HSE06 on r²SCAN geometries predicts that an In atom (bonded to 5 O; to 6 O without the defect; 2.28 Å from the defect) at an O vacancy (charge 0; the missing O was bonded to 3 In and 1 Zn; nearest metals In at 1.7 Å, Zn at 1.7 Å, In at 2.3 Å, In at 2.6 Å and Ga at 3.6 Å) in amorphous InGaZnO4 (remark: such values missed their lab check, which had only other elements; a learned potential made the glass; the sign means little, as η is near 1) has a quadrupole coupling C_Q of ¹¹⁵In of -209 MHz.